First-principles data

According to EAM (force field), α-Zr (space group No. 194) (uniaxial [11-20] strain of +2%) (remark: without LO-TO splitting) has an ω_max(Γ) of 181 1/cm.
According to SevenNet-l3i5 (machine-learned potential), hexagonal NbSiC2 (space group No. 186) (remark: without LO-TO splitting) has an ω_max(Γ) of 709 1/cm.